crystal, space group, system, functional, lowest optical phonon frequency at Γ (imaginary shown as negative) [cm⁻¹]
half-Heusler MgNiBi, F-43m, at 2 GPa, r2SCAN, 162.7